{"compound": "excess fluorine atom in a-Ta4N", "system": "model-averaged, top saddle of the lowest-energy percolating diffusion path", "method": "r²SCAN", "remark": "a learned potential made the glass", "dNN of F [Å]": 2.08, "coordination number of F": 3.7}